Calculated properties

Mo₀.₆₄₁W₀.₃₅₉S₂ (R3m), substitutionally disordered alloy by HSE06 -> gaps to the conduction edge at other points (near k = (0.18, 0.18, 0)) 1.53 eV
Ti0.367Zr0.633S3 (P21/m), random alloy by HSE06 -> gaps to the conduction edge at other points (near k = (0.22, 0, −0.02)) 1.92 eV, gaps to the conduction edge at other points (zone-boundary point k = (0.5, 0, −0.5)) 2.03 eV, gaps to the conduction edge at other points (zone-boundary point k = (0.5, 0, 0)) 2.04 eV
SrW0.5Mo0.5O4 (I41/a), random alloy by HSE06 -> gaps to the conduction edge at other points (near k = (0.36, 0.54, 0)) 5.61 eV